Simulation summary

At the MS-PBEl level, a sheet of ZrTe2 [R-3m] (1 layer) shows a D(E) averaged from about 0.2 eV below to about 0.2 eV above EF of 0.286 states/eV per atom.
At the HSE03 level, the Y3NiGa3Sn2(10-10) surface [P-62m, No. 189] (d_slab = 18.7 Å) shows a D(E) averaged from about 0.2 eV below to about 0.2 eV above EF of 0.411 states/eV per atom.